1. amorphous SiO2/largely crystalline HfO2 with an oxide layer of 75% V and 25% Nb: r²SCAN (remark: a learned potential made the glass) threshold voltage shift ΔVth -0.271 V, added thickness 3.616 Å, excess energy per cation over the crystalline oxide -0.170 eV
2. amorphous SiO2/largely crystalline HfO2 with an oxide layer of 50% Al and 50% Zr: r²SCAN (remark: a learned potential made the glass) threshold voltage shift ΔVth 0.092 V, added thickness 2.309 Å, excess energy per cation over the crystalline oxide 0.430 eV
3. a-SiO₂/largely crystalline HfO₂ stack with a dipole layer of 50% Sr/50% Zr oxide: r²SCAN (remark: a learned potential made the glass) threshold voltage shift ΔVth -0.602 V, added thickness 2.548 Å, excess energy per cation over the crystalline oxide -0.470 eV
4. amorphous SiO2/largely crystalline HfO2 with an oxide layer of 50% Ga and 50% Li: r²SCAN (remark: a learned potential made the glass) threshold voltage shift ΔVth -0.603 V, added thickness 1.525 Å, excess energy per cation over the crystalline oxide -0.223 eV
5. a-SiO₂/mostly crystalline HfO₂ interface with a 50/50 Ag/Sr mixed-oxide layer at 10.9×10¹⁴ cations per cm²: r²SCAN (remark: a learned potential made the glass; this method failed its lab check) threshold voltage shift ΔVth -1.502 V, added thickness 3.344 Å, excess energy per cation over the crystalline oxide -0.480 eV
6. amorphous SiO2/largely crystalline HfO2 with an oxide layer of 50% Mg and 50% Sm: r²SCAN (remark: a learned potential made the glass) threshold voltage shift ΔVth -0.436 V, added thickness 2.145 Å, excess energy per cation over the crystalline oxide -0.046 eV
7. amorphous SiO2/largely crystalline HfO2 with an oxide layer of 75% Gd and 25% V: r²SCAN (remark: a learned potential made the glass) threshold voltage shift ΔVth -0.349 V, added thickness 2.868 Å, excess energy per cation over the crystalline oxide -0.213 eV
8. a-SiO₂/largely crystalline HfO₂ stack with a dipole layer of 75% Sn/25% Nd oxide: r²SCAN (remark: a learned potential made the glass) threshold voltage shift ΔVth -0.174 V, added thickness 2.740 Å, excess energy per cation over the crystalline oxide 0.425 eV
9. a-SiO₂/mostly crystalline HfO₂ interface with a 50/50 Dy/Ra mixed-oxide layer at 3.6×10¹⁴ cations per cm²: r²SCAN (remark: a learned potential made the glass; this method failed its lab check) threshold voltage shift ΔVth -0.518 V, added thickness 1.606 Å, excess energy per cation over the crystalline oxide -0.859 eV
10. a-SiO₂/largely crystalline HfO₂ stack with a dipole layer of 75% Sr/25% Nb oxide: r²SCAN (remark: a learned potential made the glass) threshold voltage shift ΔVth -0.974 V, added thickness 2.668 Å, excess energy per cation over the crystalline oxide -1.006 eV
11. a-SiO₂/largely crystalline HfO₂ stack with a dipole layer of 75% Ba/25% Sc oxide: r²SCAN (remark: a learned potential made the glass) threshold voltage shift ΔVth -1.130 V, added thickness 2.877 Å, excess energy per cation over the crystalline oxide -1.113 eV
12. a-SiO₂/largely crystalline HfO₂ stack with a dipole layer of 50% Ce/50% Dy oxide: r²SCAN (remark: a learned potential made the glass) threshold voltage shift ΔVth -0.493 V, added thickness 2.774 Å, excess energy per cation over the crystalline oxide 0.264 eV
13. a-SiO₂/largely crystalline HfO₂ stack with a dipole layer of 75% Sr/25% V oxide: r²SCAN (remark: a learned potential made the glass) threshold voltage shift ΔVth -0.966 V, added thickness 2.756 Å, excess energy per cation over the crystalline oxide -1.080 eV
14. a-SiO₂/largely crystalline HfO₂ with an oxide layer holding 3.6×10¹⁴ La cations per cm²: r²SCAN (remark: a learned potential made the glass; this method failed its lab check) threshold voltage shift ΔVth -0.358 V, added thickness 1.508 Å, excess energy per cation over the crystalline oxide -0.604 eV
15. a-SiO₂/largely crystalline HfO₂ stack with a dipole layer of 75% Nd/25% Sr oxide: r²SCAN (remark: a learned potential made the glass) threshold voltage shift ΔVth -0.916 V, added thickness 2.683 Å, excess energy per cation over the crystalline oxide -0.518 eV
16. a-SiO₂/mostly crystalline HfO₂ interface with a 50/50 La/W mixed-oxide layer at 10.9×10¹⁴ cations per cm²: r²SCAN (remark: a learned potential made the glass; this method failed its lab check) threshold voltage shift ΔVth -0.725 V, added thickness 5.447 Å, excess energy per cation over the crystalline oxide -0.345 eV
17. a-SiO₂/largely crystalline HfO₂ stack with a dipole layer of 50% Sm/50% V oxide: r²SCAN (remark: a learned potential made the glass) threshold voltage shift ΔVth -0.241 V, added thickness 3.201 Å, excess energy per cation over the crystalline oxide -0.384 eV
18. amorphous SiO2/largely crystalline HfO2 with an oxide layer of 50% Al and 50% Ba: r²SCAN (remark: a learned potential made the glass) threshold voltage shift ΔVth -0.695 V, added thickness 2.518 Å, excess energy per cation over the crystalline oxide -0.731 eV
19. a-SiO₂/largely crystalline HfO₂ stack with a dipole layer of 75% Zr/25% Ge oxide: r²SCAN (remark: a learned potential made the glass) threshold voltage shift ΔVth -0.097 V, added thickness 2.653 Å, excess energy per cation over the crystalline oxide 0.347 eV
20. a-SiO₂/largely crystalline HfO₂ stack with a dipole layer of 75% Ho/25% Ti oxide: r²SCAN (remark: a learned potential made the glass) threshold voltage shift ΔVth -0.199 V, added thickness 2.443 Å, excess energy per cation over the crystalline oxide -0.043 eV
21. a-SiO₂/largely crystalline HfO₂ stack with a dipole layer of 75% Ho/25% Nb oxide: r²SCAN (remark: a learned potential made the glass) threshold voltage shift ΔVth -0.393 V, added thickness 2.717 Å, excess energy per cation over the crystalline oxide -0.050 eV
22. a-SiO₂/largely crystalline HfO₂ stack with a dipole layer of 75% Nb/25% Mg oxide: r²SCAN (remark: a learned potential made the glass) threshold voltage shift ΔVth -0.230 V, added thickness 2.906 Å, excess energy per cation over the crystalline oxide 0.077 eV
23. amorphous SiO2/largely crystalline HfO2 with an oxide layer of 75% Dy and 25% Sm: r²SCAN (remark: a learned potential made the glass) threshold voltage shift ΔVth -0.396 V, added thickness 2.580 Å, excess energy per cation over the crystalline oxide -0.099 eV
24. amorphous SiO2/largely crystalline HfO2 with an oxide layer of 75% U and 25% Al: r²SCAN (remark: a learned potential made the glass) threshold voltage shift ΔVth -0.113 V, added thickness 3.650 Å, excess energy per cation over the crystalline oxide 0.354 eV
25. a-SiO₂/largely crystalline HfO₂ stack with a dipole layer of 50% Ag/50% Ge oxide: r²SCAN (remark: a learned potential made the glass) threshold voltage shift ΔVth -0.768 V, added thickness 2.329 Å, excess energy per cation over the crystalline oxide 0.107 eV
26. amorphous SiO2/largely crystalline HfO2 with an oxide layer of 75% Al and 25% W: r²SCAN (remark: a learned potential made the glass) threshold voltage shift ΔVth 0.065 V, added thickness 2.552 Å, excess energy per cation over the crystalline oxide 0.353 eV
27. a-SiO₂/largely crystalline HfO₂ stack with a dipole layer of 75% Sr/25% Pr oxide: r²SCAN (remark: a learned potential made the glass) threshold voltage shift ΔVth -0.888 V, added thickness 2.559 Å, excess energy per cation over the crystalline oxide -0.961 eV
28. a-SiO₂/largely crystalline HfO₂ stack with a dipole layer of 50% Mg/50% W oxide: r²SCAN (remark: a learned potential made the glass) threshold voltage shift ΔVth -0.218 V, added thickness 2.943 Å, excess energy per cation over the crystalline oxide 0.034 eV
29. a-SiO₂/largely crystalline HfO₂ stack with a dipole layer of 50% Dy/50% Pa oxide: r²SCAN (remark: a learned potential made the glass) threshold voltage shift ΔVth -0.192 V, added thickness 2.935 Å, excess energy per cation over the crystalline oxide 0.032 eV
30. amorphous SiO2/largely crystalline HfO2 with an oxide layer of 75% Ti and 25% Ga: r²SCAN (remark: a learned potential made the glass) threshold voltage shift ΔVth 0.003 V, added thickness 2.336 Å, excess energy per cation over the crystalline oxide 0.202 eV
31. amorphous SiO2/largely crystalline HfO2 with an oxide layer of 75% Ga and 25% Be: r²SCAN (remark: a learned potential made the glass) threshold voltage shift ΔVth 0.163 V, added thickness 1.858 Å, excess energy per cation over the crystalline oxide 0.379 eV
32. a-SiO₂/largely crystalline HfO₂ stack with a dipole layer of 75% Te/25% Zr oxide: r²SCAN (remark: a learned potential made the glass) threshold voltage shift ΔVth -0.697 V, added thickness 3.362 Å, excess energy per cation over the crystalline oxide -0.151 eV